DFT results

| formula | symmetry | theory | result |
|---|---|---|---|
| Al2 Au1 Pd8 | No. 71 | r2SCAN | interband ε2 (3 eV) 10; interband ε2 (5 eV) 4.5 |
| Cu1 La8 Si2 | No. 12 | r2SCAN | interband ε2 (0.5 eV) 89; interband ε2 (0.75 eV) 65; interband ε2 (1 eV) 46; interband ε2 (1.25 eV) 36; interband ε2 (1.5 eV) 29; interband ε2 (2 eV) 20 |